First-principles data

We ran r2SCAN on carbon in an interstitial position in BN [#216] (at the global minimum of its migration energy profile) (remark: a rival form or path lies close; not checked against measurements) and found that its relaxation volume in charge state 0 is 11.7 Å³.
When a cobalt-for-aluminum substitution in Mo3Al [#223] is calculated with r2SCAN, the defect relaxation volume (216-site supercell) is -2.1 Å³, the minimum interatomic distance between the defect atom and Mo is 2.74 Å, the net atomic charge of the Co defect atom from Bader analysis is -0.38 e and the local magnetic moment of the Co defect atom, positive when parallel to the cell's total moment is 1.82 μB.
When the indium-hydrogen pair (In_{Sn}–H_{i}) in rutile SnO2 [#136] (charge-state-specific ground-state geometry) is calculated with HSE06 (remark: not checked against measurements), the relaxation volume in charge state 0 is 6.2 Å³, the biaxial strain coefficient of the formation energy, (001) plane, tensile strain positive, charge state q = 0 is -102 meV/%, the lowest slope of formation energy vs. tensile strain among defect orientations, uniaxial stress along [100], charge 0 is -45 meV/% and the highest slope of formation energy vs. tensile strain among defect orientations, uniaxial stress along [100], charge 0 is 3 meV/%.
When the nitrogen-tin pair (N_{Si}–Sn_{Si}) in Si (charge-state-specific ground-state geometry) is calculated with r2SCAN, the relaxation volume in charge state 0 is -11.7 Å³, the biaxial strain coefficient of the formation energy, (001) plane, tensile strain positive, charge state q = 0 is 89 meV/%, the lowest slope of formation energy vs. tensile strain among defect orientations, uniaxial stress along [110], charge 0 is 2 meV/% and the highest slope of formation energy vs. tensile strain among defect orientations, uniaxial stress along [110], charge 0 is 81 meV/%.